Hf4SiC2Sb (P-6m2)
functional: DFT (r2SCAN)
ΔEf: -0.8 eV per atom

TlInTiF6 (Cm)
functional: r2SCAN+U
ΔEf: -2.9 eV per atom

RhTaO4 (P2/c)
functional: DFT (r2SCAN)
ΔEf: -2.2 eV per atom

Si2BP (I-42d)
functional: DFT (r2SCAN)
ΔEf: -0.2 eV per atom

Ba2Ni4Ga3Sn (P-4m2)
functional: DFT (r2SCAN)
ΔEf: -0.3 eV per atom

VMnCoIr (Pmmm)
functional: DFT (r2SCAN)
ΔEf: -0.3 eV per atom

Sr2CaBiO6 (P2_1/c)
functional: DFT (r2SCAN)
ΔEf: -2.2 eV per atom

Ba2SrBi2 (P-3m1)
functional: r2SCAN+rVV10
ΔEf: -1.1 eV per atom

Ba2HI2Cl (P-4m2)
functional: r2SCAN+rVV10
ΔEf: -2.0 eV per atom

Y2Rh3Al9 (Cmcm)
functional: DFT (r2SCAN)
ΔEf: -0.9 eV per atom

lithium tetramolybdate (P-1)
functional: DFT (r2SCAN)
ΔEf: -2.2 eV per atom

Hg2Ni2SF6 (Fd-3m)
functional: r2SCAN+U
ΔEf: -1.8 eV per atom

Zr4CS5 (C2/m)
functional: DFT (r2SCAN)
ΔEf: -1.7 eV per atom

AgInMoO5 (C2/c)
functional: DFT (r2SCAN)
ΔEf: -1.6 eV per atom

Y6SbP2S3 (C2/m)
functional: DFT (r2SCAN)
ΔEf: -2.0 eV per atom

BaAgCrTe3 (P2_1/m)
functional: r2SCAN+rVV10
ΔEf: -0.9 eV per atom